DFT results

diamond cubic silicon, substitutional Au dopant adjacent to a C interstitial, charge 0, spin 3/2, about Cs symmetry, nucleus: Si with 4 Si at 2.32 to 2.36 Å, 3.31 Å from the atom with the most spin, mean of 2 alike; DFT-HSE06 (remark: a state with opposed spins is lower; the ground state is unsure; the isotropic part lacks core polarization); principal ²⁹Si hyperfine value (smallest in size) -18.8 MHz; principal ²⁹Si hyperfine value (middle in size) -19.1 MHz; principal ²⁹Si hyperfine value (largest in size) -25.2 MHz
first transition state in the aqueous cleavage of the Si-H bond of Si(BH3⁻)(SiH3)(OH)-H (a cluster model of silicon with boron) by F⁻, 3 further explicit waters, etchant at 1 mol/L, associative path; at this point: Si-F forms; ωB97M-V/SMD//B3LYP-D4 (remark: continuum solvation is poor at so high a charge); Si-H Wiberg bond order (bond to the leaving group) 0.73; intrinsic atomic orbital charge on the central Si 0.89 e; intrinsic atomic orbital charge on the leaving H -0.31 e; Si-F Wiberg bond order (forming bond) 0.20